Calculated properties

r2SCAN+rVV10 gives a zero-bias MIM junction of FE HfO2(001) (Pca2_1) with Mo(110) on both sides (8 cation planes thick, bcc Mo strained to fit the film, abrupt single-domain model, polarization counted from cubic fluorite, polarized from bottom to top, with one O moved from the film's outermost layer into the electrode at the top interface, one per 79 Å², neutral cell, planes counted from the interface that the polarization points away from) (remark: not checked against measurements) a LDOS at E_F (cation plane 1) of 0.10 per eV per cation, a LDOS at E_F (cation plane 2) of 0.0057 per eV per cation, a LDOS at E_F (cation plane 3) of 0.00029 per eV per cation, a LDOS at E_F (cation plane 4) of 2.3e-05 per eV per cation, a LDOS at E_F (cation plane 5) of 5.3e-05 per eV per cation and a LDOS at E_F (cation plane 6) of 0.00072 per eV per cation. r2SCAN+rVV10 predicts that a polar orthorhombic Hf0.5Zr0.5O2(111) thin film (space group Pca2_1) with rhodium (111) top and bottom electrodes shorted together (6 cation planes thick, ordered alloy, fcc Rh strained to fit the film, abrupt single-domain model, polarization counted from cubic fluorite, polarized from bottom to top, with one O vacancy just above cation plane 4 from the bottom (by its place in the cubic fluorite), on a site that is threefold in the bulk, one per 45 Å², neutral cell, planes counted from the interface that the polarization points away from) (remark: not checked against measurements; the defect may be spread over several sites) has a LDOS at E_F (cation plane 1) of 0.073 per eV per cation, a LDOS at E_F (cation plane 2) of 0.0035 per eV per cation, a LDOS at E_F (cation plane 3) of 0.00017 per eV per cation, a LDOS at E_F (cation plane 4) of 0.00023 per eV per cation, a LDOS at E_F (cation plane 5) of 0.0051 per eV per cation and a LDOS at E_F (cation plane 6) of 0.087 per eV per cation.